First-principles data

Si(001)–SiO2 interface model 3, added S atom (bonded to 1 H at 1.34 Å and 1 Si at 2.15 Å with an angle of 92°; 0.5 Å into the amorphous SiO2 from the interface) at a Si dangling bond (backed by three Si, a centre of the Pb family) with added SH (charge 0; 0.3 Å into the amorphous SiO2 from the interface) in a stack / PBEsol ΔSCF on HSE06 geometries (remark: atoms' shifts narrowly missed their lab check; one small model of the interface) / Si-VBM-referenced S 2p3/2 binding energy Eb with single-line calibration to experiment 162.28 eV
clean c-TaN(100) with a distorted structure, S atom (bonded to Ta of the surface) of reacted SF4 (split into S (on Ta) and 4 × F (on Ta)), at a coverage of 0.65/nm² / r2SCAN ΔSCF on r2SCAN+rVV10 geometries (remark: its lab check passed, but had no case like this; the thin slab distorts; the surface is metastable, as it has a lower form; the slab is probably too thin, so it may be 0.4 eV off; other products may be lower) / EB(S 2p3/2) (EF = 0, calibrated to one experimental line) 160.80 eV
fluorinated bixbyite Y2O3(111) at a bridging F coverage of 3.1 nm⁻², S atom (in C2H5S; bonded to C, and to 3 Y of the surface) of reacted EtSH (split into C2H5S (on Y) and H (on O)), at a coverage of 0.52/nm² / r2SCAN ΔSCF on r2SCAN+rVV10 geometries (remark: its lab check passed, but had no case like this; other products may be lower) / S 2p3/2 binding energy (referenced to the vacuum level of the adsorbate-free surface, calibrated to one measured line) 166.11 eV
clean Si0.5Ge0.5(100)-p(2×2) with buckled dimers, S atom (in F3S; bonded to 3 F, and to Ge of the surface) of reacted SF6 (split into F3S (on Ge), F (on Ge) and 2 × F (on Si)), at a coverage of 0.82/nm² / HSE06 ΔSCF on r2SCAN+rVV10 geometries (remark: its lab check passed, but had no case like this; one random arrangement of the alloy; other products may be lower; less sure, as electrons probably drifted into a level that the hole pulls down) / S 2p3/2 binding energy (referenced to the vacuum level of the adsorbate-free surface, calibrated to one measured line) 171.38 eV
hydroxylated wurtzite ZnO(0001), with 5.6 bridging OH per nm², S atom (in SH; bonded to H, and to Zn of the surface) of the adsorbed product of the step OH* + H2S → SH* + H2O, coverage 0.92 per nm² / PBEsol ΔSCF on r2SCAN+rVV10 geometries (remark: its lab check passed, but had no case like this; the slab has an unscreened polarization field; the slab's own field lowers the top's lines by roughly 0.2 eV against the substrate's; the product may have lower forms) / S 2p3/2 binding energy (referenced to the vacuum level of the adsorbate-free surface, calibrated to one measured line) 164.95 eV
surface-hydroxylated m-HfO2(-111) (2.3 OH_t and 2.3 OH_br per nm²), S atom (bonded to C, and to Hf of the surface) of intact adsorbed COS, at a coverage of 0.76/nm² / PBEsol ΔSCF on r2SCAN+rVV10 geometries (remark: its lab check passed, but had no case like this; at best metastable, as a reacted form is lower) / S 2p3/2 binding energy (referenced to the vacuum level of the adsorbate-free surface, calibrated to one measured line) 167.27 eV
HfO2/SiO2 on Si(001), added S atom (bonded to 1 H at 1.34 Å and 1 Si at 2.13 Å with an angle of 97°; 0.4 Å into the amorphous SiO2 from the Si/SiO2 interface at the channel's upper face) at a Si dangling bond (backed by two Si and one O) with added SH (charge 0; at the Si/SiO2 interface at the channel's upper face) in a stack / r2SCAN ΔSCF on HSE06 geometries (remark: atoms' shifts narrowly missed their lab check; one small model of the interface) / Si-VBM-referenced S 2p3/2 binding energy Eb with single-line calibration to experiment 162.06 eV